Computed values

trigonal Sb₂Te(0001) deposited on rhombohedral YOF(0001) was studied in r2SCAN+rVV10 (remark: this method failed a lab check: work of separation), where its work of interfacial separation equals 0.24 J/m2.
Within r2SCAN+rVV10, P-4m2 HgCdTe2(001) [zincblende (100)] on Fm-3m GeTe(100) is found to have a work of interfacial separation of 0.31 J/m2, a shortest interatomic distance across the interface of 3.22 Å and a potential step due to the interface dipole of 0.06 eV.
Nb(110) bonded to Co2Si-type Ni₂Si(100) was studied in r2SCAN+rVV10 (remark: this method failed its lab check), where its work of separation (WoS) equals 4.26 J/m2, its effective work of adhesion min(W_sep, 2γ_metal) equals 4.26 J/m2 and its contact angle equals 44 degrees.
Within r2SCAN+rVV10, cubic SnTe(111) deposited on wurtzite-stannite Cu₂MgSiSe₄(010) is found to have a work of interfacial separation of 0.30 J/m2, a shortest interatomic distance across the interface of 2.60 Å and a potential step due to the interface dipole of -0.18 eV.
Within r2SCAN+rVV10, hexagonal TaB₂(10-12) deposited on orthorhombic BaAu₂P₄(011) (remark: this method failed a lab check: work of separation) is found to have a work of interfacial separation of 2.55 J/m2.
Within r2SCAN+rVV10, P-6m2 InSe(0001) on I4/mmm Sm2O2Te(101) is found to have a work of interfacial separation of 0.41 J/m2, a shortest interatomic distance across the interface of 3.11 Å and a potential step due to the interface dipole of 0.89 eV.
W(110) bonded to β-NaFeO2-type MgSiN₂(100) was studied in r2SCAN+rVV10 (remark: this method failed its lab check), where its work of separation (WoS) equals 2.54 J/m2, its effective work of adhesion min(W_sep, 2γ_metal) equals 2.54 J/m2 and its contact angle equals 110 degrees.
Within r2SCAN+rVV10, cubic BAs(110) deposited on tetragonal ZrO₂(001) is found to have a work of interfacial separation of 1.28 J/m2, a shortest interatomic distance across the interface of 1.44 Å and a potential step due to the interface dipole of 1.04 eV.
monoclinic Al₂O₃(100) deposited on cubic SrTiO₃(100) was studied in r2SCAN+rVV10, where its work of interfacial separation equals 1.85 J/m2, its shortest interatomic distance across the interface equals 1.97 Å and its potential step due to the interface dipole equals 0.64 eV.
Al(001) bonded to Ta-terminated TaN(10−12) (tungsten carbide type) was studied in r2SCAN+rVV10 (remark: this method failed its lab check), where its work of separation (WoS) equals 3.08 J/m2, its effective work of adhesion min(W_sep, 2γ_metal) equals 2.39 J/m2 and its contact angle equals 0 degrees.
Within r2SCAN+rVV10, orthorhombic BaH₂(100) deposited on cubic KZnF₃(100) is found to have a work of interfacial separation of 1.70 J/m2, a shortest interatomic distance across the interface of 1.66 Å and a potential step due to the interface dipole of -0.62 eV.
Within r2SCAN+rVV10, chalcopyrite MgGeP₂(001) deposited on tetragonal HfO₂(001) is found to have a work of interfacial separation of 1.50 J/m2, a shortest interatomic distance across the interface of 1.86 Å and a potential step due to the interface dipole of -0.28 eV.
Sb(0001) bonded to SiO₂(0001) (quartz type) was studied in r2SCAN+rVV10 (remark: this method failed a lab check: a work of adhesion's change between two substrates), where its work of separation (WoS) equals 0.19 J/m2, its effective work of adhesion min(W_sep, 2γ_metal) equals 0.19 J/m2 and its contact angle equals 112 degrees.
Within r2SCAN+rVV10, Pm-3n V3Sn(100) on Cmcm ScGe(001) is found to have a work of interfacial separation of 2.86 J/m2, a shortest interatomic distance across the interface of 2.41 Å and a contact potential difference Φ(V₃Sn) − Φ(ScGe) of -0.03 eV.
P42/mnm FeF2(001) on F-43m TbNiSb(100) was studied in r2SCAN+rVV10, where its work of interfacial separation equals 1.81 J/m2, its shortest interatomic distance across the interface equals 2.33 Å and its potential step due to the interface dipole equals -0.31 eV.
Within r2SCAN+rVV10, Pnma Ni2Si(101) on I4/mcm W2B(101) is found to have a work of interfacial separation of 4.98 J/m2, a shortest interatomic distance across the interface of 2.06 Å and a contact potential difference Φ(Ni₂Si) − Φ(W₂B) of 0.56 eV.
Within r2SCAN+rVV10, trigonal Si₃N₄(10-10) deposited on rhombohedral Ba₃As₂O₈(01-12) is found to have a work of interfacial separation of 2.06 J/m2, a shortest interatomic distance across the interface of 1.66 Å and a potential step due to the interface dipole of 1.77 eV.
Ba(110) bonded to Ti-terminated aluminium diboride-type TiB₂(0001) was studied in r2SCAN+rVV10, where its work of separation (WoS) equals 1.98 J/m2, its effective work of adhesion min(W_sep, 2γ_metal) equals 0.80 J/m2, its contact angle equals 0 degrees and its interfacial separation equals 2.99 Å.
Within r2SCAN+rVV10, cubic CoSi(100) deposited on B20 PdGa(100) is found to have a work of interfacial separation of 2.48 J/m2, a shortest interatomic distance across the interface of 2.28 Å and a contact potential difference Φ(CoSi) − Φ(PdGa) of 0.05 eV.
Within r2SCAN+rVV10, bilayer AgCN2H3 is found to have an interlayer separation energy of 0.365 J/m2, a shear stiffness of 16.6 GPa/nm and an interlayer gap measured between outermost atom centers of 1.790 Å.
Cu(111) on Ca-ended CaTiO3(010) (orthorhombic perovskite structure) was studied in r2SCAN+rVV10 (remark: this method failed a lab check: a work of adhesion's change between two substrates), where its work of separation (WoS) equals 0.90 J/m2, its effective work of adhesion min(W_sep, 2γ_metal) equals 0.90 J/m2 and its contact angle equals 121 degrees.
Within r2SCAN+rVV10, cubic LaPd₃(111) deposited on tetragonal WSi₂(110) is found to have a work of interfacial separation of 2.92 J/m2, a shortest interatomic distance across the interface of 2.39 Å and a contact potential difference Φ(LaPd₃) − Φ(WSi₂) of -0.60 eV.
Within r2SCAN+rVV10, Ce(001) on LaScO3(100) (orthorhombic perovskite structure) (remark: this method failed a lab check: a work of adhesion's change between two substrates) is found to have a work of separation (WoS) of 1.63 J/m2, an effective work of adhesion min(W_sep, 2γ_metal) of 1.63 J/m2 and a contact angle of 83 degrees.
Within r2SCAN+rVV10, NiAl(110) bonded to Si-terminated A15-type V₃Si(111) is found to have a work of separation (WoS) of 3.21 J/m2, an effective work of adhesion min(W_sep, 2γ_metal) of 3.21 J/m2, a contact angle of 53 degrees and an interfacial separation of 1.53 Å.
fcc Au(111) deposited on cubic GaP(111)B was studied in r2SCAN+rVV10 (remark: this method failed a lab check: work of separation), where its work of interfacial separation equals 1.69 J/m2.
Within r2SCAN+rVV10, Pd(001) bonded to W-terminated CuAl2-type W₂B(001) (remark: this method failed its lab check) is found to have a work of separation (WoS) of 5.82 J/m2, an effective work of adhesion min(W_sep, 2γ_metal) of 4.20 J/m2 and a contact angle of 0 degrees.
tetragonal CdZnTe₂(100) [zincblende (110)] deposited on cubic ErNiSb(110) was studied in r2SCAN+rVV10, where its work of interfacial separation equals 1.61 J/m2, its shortest interatomic distance across the interface equals 2.65 Å and its potential step due to the interface dipole equals 0.28 eV.
L10 MnPt(101) deposited on orthorhombic OsAs₂(010) was studied in r2SCAN+rVV10 (remark: this method failed a lab check: work of separation), where its work of interfacial separation equals 2.24 J/m2.
cubic VN(100) deposited on orthorhombic In₄Se₃(010) was studied in r2SCAN+rVV10 (remark: this method failed a lab check: work of separation), where its work of interfacial separation equals 0.45 J/m2.
fcc Co(111) deposited on tetragonal HgCdTe₂(100) [zincblende (110)] was studied in r2SCAN+rVV10 (remark: this method failed a lab check: work of separation), where its work of interfacial separation equals 1.57 J/m2.
cubic ZnS(110) deposited on monoclinic Ta₂O₅(100) was studied in r2SCAN+rVV10, where its work of interfacial separation equals 0.44 J/m2, its shortest interatomic distance across the interface equals 2.03 Å and its potential step due to the interface dipole equals 0.22 eV.
Within r2SCAN+rVV10, cubic RbI(110) deposited on tetragonal PbTiO₃(210) is found to have a work of interfacial separation of 0.61 J/m2, a shortest interatomic distance across the interface of 2.73 Å and a potential step due to the interface dipole of -0.66 eV.